DFT results

With PBE0-D3(BJ)/SMD//B3LYP-D4, we obtain for the aqueous-phase scission of the Si-C linkage by HF₂⁻ in the SiF₃-CH₃ cluster representing an organosilicate low-κ dielectric (1 further explicit water, etchant at 1 mol/L, associative path) (remark: this method missed its lab check; with so few waters the separated reactants lie too high, so the etchant seems too reactive) a Gibbs energy of the reactant complex relative to the separated reactants (25 °C) of 32.4 kJ/mol, a Gibbs energy of the first transition state relative to the separated reactants (Si-F forms and H transfer, 25 °C) of 35.9 kJ/mol, a Gibbs energy of the intermediate relative to the separated reactants (adduct, 25 °C) of 9.3 kJ/mol, a Gibbs energy of the second transition state relative to the separated reactants (Si-F forms, Si-C breaks and 2 H transfers, 25 °C) of 131.1 kJ/mol and a Gibbs energy of the product complex relative to the separated reactants (25 °C) of -102.7 kJ/mol.
With DD-RSH-CAM, we obtain for Feᵢ in tungstenite (WS₂) (No. 194) (remark: a lower state may be missing; unreliable, as a larger cell changes the relaxation energy greatly; this method missed its lab check on levels) a relaxation energy (hole capture at charge +1) of 0.57 eV.
Calculations on a Zn atom (bonded to 5 O; to 6 O without the defect; 2.62 Å from the defect) at an O vacancy holding one H (charge -1; as H on metal; the missing O was bonded to 1 In and 3 Zn; nearest metals Ga at 1.5 Å, In at 1.8 Å, Zn at 2.5 Å, Zn at 2.6 Å and Zn at 3.3 Å) in amorphous indium gallium zinc oxide with an atomic ratio of In:Ga:Zn = 1:1:4 with r2SCAN (remark: such values missed their lab check; a learned potential made the glass; metals trap two of the electrons, and in HSE06 such forms are almost never as stable as charge +1) yield a quadrupole coupling C_Q of ⁶⁷Zn of 19.4 MHz and a field-gradient asymmetry η of 0.89.
With PBEsol + Landauer transport, we obtain for Σ3 (112)[1-10] symmetric tilt grain boundary of CsCl-structured RuAl with substitutional Mn on Al sites (boundary loaded with 1.15 solute atoms per nm²) (remark: the same calculation in r2SCAN missed its lab check on pure metals' clean boundaries; what a magnetic solute adds depends strongly on the functional; the functionals differ on the solute's moment; may not be converged) a specific resistance of one spin channel alone (spin up) of 1.60 fΩ m² and a specific resistance of one spin channel alone (spin down) of 1.37 fΩ m².
With HSE06 on r2SCAN geometries, we obtain for an O atom (bonded to 2 Ga and 1 Zn; 3.17 Å from the defect) at interstitial H (charge +1; as a hydroxyl; nearest metals Ga at 2.3 Å, Ga at 2.4 Å, Zn at 2.4 Å, Ga at 2.7 Å and Ga at 2.8 Å) in amorphous oxide of Ga and Zn in the atomic ratio 5:1 (remark: such values missed their lab check; a learned potential made the glass) a quadrupole coupling C_Q of ¹⁷O of 5.94 MHz.
Calculations on an O atom (neighbours Ga at 1.86 Å (which has 4 O), Ga at 1.91 Å (4 O), Ga at 1.94 Å (3 O); 2.65 Å from the defect) at an O vacancy (charge +1; the missing O was bonded to 2 In and 1 Ga; nearest metals Ga at 1.8 Å, In at 2.5 Å, In at 2.5 Å, Zn at 2.9 Å and Ga at 3.0 Å) in amorphous In-Ga-Zn oxide (In:Ga:Zn = 2:3:1) with HSE06 on r2SCAN geometries (remark: not checked against measurements; a learned potential made the glass; it may ionize in a larger cell; this form is never the stable one in HSE06) yield an isotropic ¹⁷O hyperfine coupling of -79.9 MHz, a principal ¹⁷O hyperfine value (smallest in size) of -71.3 MHz, a principal ¹⁷O hyperfine value (middle in size) of -71.9 MHz and a principal ¹⁷O hyperfine value (largest in size) of -96.5 MHz.
Calculations on individual Sn atom on a free-standing 1H-MoSe₂ membrane with a defect cut from its upper face by removing one Mo and three Se atoms bonded to it (landing site for approach from below) with r2SCAN+rVV10 yield a Bader charge of Sn of 0.57 e, a Hirshfeld moment of Sn of 0.00 μB, a net spin moment of 0 μB and a shortest Sn-Mo distance of 2.84 Å.
Calculations on one Ru adatom on 0.25 ML O/Cu(111) with r2SCAN+rVV10 (remark: this method missed its lab check on metal adatoms; the adatom is metastable, as it's lower once it enters or rearranges the surface; the added element's arrangement is assumed) yield an adsorption energy from the free atom (negative if bound) of -5.045 eV.
Calculations on the Lu vacancy on Lu-terminated C15 Al2Lu(100) (ideal cut, lowest-energy termination) with RPBE + transition-state theory with r2SCAN vibrations (remark: the same calculation in r2SCAN missed its lab check on pure metals' adatoms; a lower path may exist; this ideal face wouldn't be stable in equilibrium) yield a log10 of the defect's own diffusion coefficient in cm²/s at 300 °C (along the slower of two perpendicular surface axes) of -23.0.
Calculations on the gas-phase reaction Al(CH3CH(CH2)CH3)2(MeCp) → Al(CH3CH(CH2)CH3)2 + MeCp with optB88-vdW//PBE0-D3(BJ) (remark: not checked against measurements) yield a reaction enthalpy at 298 K of 305.6 kJ/mol.
With r2SCAN, we obtain for defect complex V_O + 2 H near the heterointerface of an amorphous HfO₂ film on amorphous In₃GaZn₂O₈ (a-In₃GaZn₂O₈ side of interface 1, d = 6.4 Å) (remark: one site in one model; a lower structure may be missing; the passivant doesn't stay bonded at the defect; not checked against measurements) a binding energy (positive if bound) relative to 2 separate atoms of interstitial H 6.3 Å into the amorphous In3GaZn2O8 (Fermi level at the VBM of amorphous In3GaZn2O8) of -0.37 eV, a binding energy (positive if bound) relative to 2 separate atoms of interstitial H 6.3 Å into the amorphous In3GaZn2O8 (Fermi level at mid-gap of amorphous In3GaZn2O8) of -0.37 eV and a binding energy (positive if bound) relative to 2 separate atoms of interstitial H 6.3 Å into the amorphous In3GaZn2O8 (Fermi level at the CBM of amorphous In3GaZn2O8) of -0.37 eV.
Calculations on NH3 adsorbed on Ni(111) with RPBE//rev-vdW-DF2 (remark: the same calculation in rev-vdW-DF2 missed its lab check) yield an adsorption energy (negative if bound) of -0.47 eV.
Calculations on the reaction C4H4N* + H2 → pyrrole + H* at a full inhibitor layer of pyrrole (bound by pyrrole + OH* → C4H4N* + H2O; 2.7 per nm²) on a-Al₂O₃ (7.2 OH/nm²) (cell footprint 1.11 nm²) with ωB97M-V//r2SCAN+rVV10 (remark: r2SCAN+rVV10 missed its lab check on layers' densities and losses; one patch of a glass that a learned potential made; the slab has a lower form) yield a reaction energy (from the separated reactants to the adsorbed products) of 0.76 eV, a reaction energy (from the separated reactants to the separated products) of 1.54 eV and a desorption energy of the gaseous product of 0.78 eV.
Calculations on an excess Mg atom in non-crystalline Ta₅₀Si₂₀N₃₀ (geometry-optimized from the largest cavities, site average) with RPBE on r2SCAN geometries (remark: the same calculation in r2SCAN missed its lab check; a learned potential made the glass; other atoms move most in some hops; single hops understate the barrier to diffusion) yield a barrier of the easiest single hop of 1.35 eV and a solution energy at the easiest hop's saddle (against bulk Mg) of 2.23 eV.
When CoSi (P213) is measured, the work function is 4.87 eV (polycrystal). Calculations on CoSi(110) surface (No. 198) (outer planes as cut: Co/Co/CoSi/Si at depths of 0.0/0.2/0.9/1.5 Å) with rev-vdW-DF2 (remark: not checked against measurements) yield a work function of 4.73 eV.
With RPBE//rev-vdW-DF2, we obtain for the decomposition SiF₂* → SiF* + F* over Si-terminated PtSi(011), indexed with b < a < c (remark: not checked against measurements) a reaction energy (each species adsorbed separately) of -0.28 eV.